Simulation summary

1. LiGa2Al3O8 (P4_332, #212): DFT-r2SCAN volume per atom 9.2 Å^3/atom